Computed values

We ran B2GP-PLYP-D3(BJ)//ωB97X-D3(BJ) on the gas-phase dissociative ionization e⁻ + Ga(GeH3)Cl2 → GaCl2 + GeH3⁺ + 2 e⁻ (remark: not checked against measurements) and found that its 0 K thermochemical limit for the reaction is 10.80 eV. When the gas-phase dissociation SnBr → Sn + Br is calculated with r2SCAN-D4//ωB97X-D3(BJ) (remark: not checked against measurements; an atom's spin-orbit lowering may be too small), the BDE at 0 K is 3.48 eV. We ran optB88-vdW//rev-vdW-DF2 on the reaction CHCHCCHO* → CHCHCCH* + O* on Cu(111) (remark: not checked against measurements) and found that its reaction energy for separately adsorbed reactants and products is 0.95 eV. When the reaction Ru(dmbd)* → Ru(CH3C(CH)C(CH2)CH3)* + H* on Ru(0001) (dmbd: 2,3-dimethylbutadiene) is calculated with harmonic transition-state theory on RPBE//rev-vdW-DF2, the base-10 logarithm of the forward reaction rate constant in s⁻¹ at 200 °C is 3.6, the base-10 logarithm of the forward reaction rate constant in s⁻¹ at 300 °C is 5.1, the base-10 logarithm of the forward reaction rate constant in s⁻¹ at 400 °C is 6.1 and the log10 of the backward rate constant in site⁻¹ s⁻¹ at 300 °C and unit coverages is 8.1. When P diffusing interstitially in CuAl2 (space group I4/mcm) (at the highest saddle for diffusion in three dimensions, P next to 3 Cu and 3 Al, host Al displaced off the lattice sites) is calculated with r2SCAN, the partial charge on phosphorus from Bader analysis is -1.60 e and the volume of the P atom's Bader basin is 21.0 Å^3. When gaseous PH2(tBu) (name: (tert-butyl)phosphine) is calculated with ωB97X-D3(BJ), the stockholder (Hirshfeld) charge on P is 0.04 e, the q_Hirshfeld of each terminal H on the central P is -0.01 e and the net charge on the tert-butyl ligand from Hirshfeld population analysis is -0.01 e. When an O atom (neighbours Ga at 1.83 Å (which has 4 O), In at 2.11 Å (5 O), In at 2.19 Å (6 O)) in amorphous In-Ga mixed oxide with a molar In-to-Ga ratio of 3:1 (defect-free, quenched sample 1, 1 eV broadening, energy scale calibrated to ZnO's measured peak) is calculated with r2SCAN with half a core hole (remark: such values missed their lab check; a learned potential made the glass), the O K-edge onset energy (σ = 0.25 Mb) is 532.00 eV, the center of gravity of the O K-edge absorption from 528 to 548 eV is 538.58 eV, the O K-edge XANES peak energy (peak 1 of 3) is 533.9 eV, the O K-edge absorption peak energy (2nd of 3 peaks) is 536.0 eV and the O K-edge XAS peak energy E_peak (3rd of 3) is 538.7 eV. When a F_{i} center in 3C-SiC (charge +1, no free-carrier scattering, 1e20 defects/cm³) is calculated with r2SCAN + T-matrix and Boltzmann transport (remark: this method missed its lab check on dopants that give free carriers; the defect's scattering is probably a little low; rough, as an atom is too loosely held to be harmonic), the average defect scattering rate of 2 THz phonons from the force-constant difference alone is 0.036 ns⁻¹, the average defect scattering rate of 3 THz phonons from the force-constant difference alone is 0.24 ns⁻¹, the average defect scattering rate of 4 THz phonons from the force-constant difference alone is 1.3 ns⁻¹, the average defect scattering rate of 6 THz phonons from the force-constant difference alone is 85 ns⁻¹, the average defect scattering rate of 8 THz phonons from the force-constant difference alone is 90 ns⁻¹ and the average defect scattering rate of 12 THz phonons from the force-constant difference alone is 55 ns⁻¹. When an O atom (of a hydroxyl; neighbours Ga at 1.92 Å (which has 4 O), In at 2.21 Å (6 O), Zn at 2.29 Å (5 O); H at 0.982 Å; 0.98 Å from the defect) at interstitial H (charge +1; as a hydroxyl; nearest metals Zn at 2.2 Å, Ga at 2.3 Å, In at 2.4 Å, In at 2.6 Å and Zn at 2.7 Å) in amorphous InGaZnO4 is calculated with r2SCAN (remark: not checked against measurements; a learned potential made the glass; without the cell's charged background, about 0.2 eV higher per unit of positive charge; with the core hole its sign may differ), the initial-state O 1s binding energy relative to the average for oxygen in the defect-free film is 1.36 eV and the defect-induced initial-state shift in the O 1s binding energy of the same atom is 1.72 eV. We ran HSE06 on an N atom (bonded to 1 H at 1.02 Å, 1 N at 1.70 Å and 2 Si at 1.75 Å; 1.7 Å from the defect's centre; 2.2 Å into the amorphous Si3N4 from the interface) at an N dangling bond (backed by two Si) (charge +1; 1.1 Å into the amorphous Si3N4 from the interface) in a stack of SiO2 over Si3N4 (model #2) (remark: one small model of the interface) and found that its ground-state intrinsic atomic orbital charge q_IAO of N is -0.67 e. When gaseous Fe(acac) (name: (acetylacetonato)iron) is calculated with ωB97M-V without VV10//ωB97X-D3(BJ) (remark: not checked against measurements; a ground state's spin is unsure), the isotropic static electronic polarizability is 17.3 Å^3. We ran transition-state theory on rev-vdW-DF2//r2SCAN+rVV10 on the reaction O-H* + Hf(NMe2)4 → O-Hf(NMe2)3* + HNMe2 (Hf(NMe2)4 = tetrakis(dimethylamido)hafnium) at a full inhibitor layer of ethanethiol (bound by EtSH + OH* → C2H5S* + H2O; 3.3 per nm²) on amorphous HfO2 surface with an OH density of 6.7 nm⁻² (1.19 nm² cell, gas at 10 Pa) (remark: not checked against measurements; from a constrained structure, not a true saddle; one patch of a glass that a learned potential made; with estimated vibrations) and found that its activation energy for reaction out of the adsorbed state from the Arrhenius equation at 250 °C is 1.10 eV, its common logarithm of the forward reaction rate coefficient (per second, from the adsorbed state) at 250 °C is 4.9, its log10(k_−1/s⁻¹) for the reverse step at 250 °C is 6.3 and its lg of the reactive collision probability at the surface at 250 °C is -15.2. When a two-atom system of uncharged Sc and Bi in free space (lowest electronic state found, head-on collision, by centre-of-mass energy) is calculated with scalar-relativistic CCSD(T) (remark: not checked against measurements), the minimum interatomic separation R_min in a collision at 300 eV is 0.905 Å, the minimum interatomic separation R_min in a collision at 1000 eV is 0.653 Å and the minimum interatomic separation R_min in a collision at 3000 eV is 0.4614 Å. When a Ti_{i} center in beta-Si3N4 (net spin 2 μB at charge 0 and 1 μB at charge -1, in a metastable form at charge 0) is calculated with r2SCAN + one-dimensional multiphonon theory with HSE06 coupling (remark: one charge is never the lowest (negative U); from an extrapolated curve; other routes probably dominate; such values missed their lab check badly, and real capture can be far faster), the hole capture cross section by direct multiphonon emission at 300 K for the defect in charge state -1 is 3.4e-22 cm². We ran PBEsol on r2SCAN+rVV10 geometries on a free-standing (-201) film of 6 cation layers cut from β (C2/m) Ga2O3 (indexed on a 12.2 × 3.0 × 5.8 Å cell, 2×1 cell, with 2 H2O taken up on each face per 45 Å² cell) (remark: not checked against measurements) and found that its energy relative to the bulk β (C2/m) phase and free H2O at 0 K is -8.9 meV per cation. When a Mo_{Al} center in 2H-AlN is calculated with r2SCAN with HSE06 band edges, the maximum stable charge state, q_max is 3 e and the lowest thermodynamically stable charge state is -2 e.